DFT results

[PBEsol] iron diarsenide (FeAs2) (space group Pnnm, no. 58), in the unit cell of RuAs2: bulk modulus = 86 GPa
[r2SCAN] ordered In0.5Al0.5N (space group P3m1, no. 156): volume = 12.9 Å³ per atom
[GFN1-xTB (tight binding)] ZrSSe (space group C2/m, no. 12), under uniaxial strain of -0.75% in the [010] direction (remark: doubtful: it relaxed to a cell whose proportions differ from the given one's by over 8%): energy relative to the unstrained cell = 0.276 meV/atom, uniaxial stress, positive in tension = -0.511 GPa
[PBE] NbCd3 (space group Pm-3m, no. 221): bulk modulus = 95 GPa
[PBEsol] Ca2AgGa (space group Amm2, no. 38): formation energy = -0.36 eV per atom
[PBEsol] AsSbSTe2, 2D sheet: mean in-plane Young's modulus of the sheet = 66.98 N/m
[r2SCAN] RbPb2AsBr2 (space group P-6m2, no. 187): elastic constant C33 = 57.56 GPa, elastic constant C44 = 18.20 GPa, Poisson's ratio (Hill average) = 0.304, longitudinal speed of sound in a polycrystal = 2.795 km/s, transverse speed of sound in a polycrystal = 1.482 km/s, elastic Debye temperature = 152.6 K
[PBE+D3(BJ)] W2Mo2SeTe7 (space group Pm, no. 6): volume = 24.0 Å³ per atom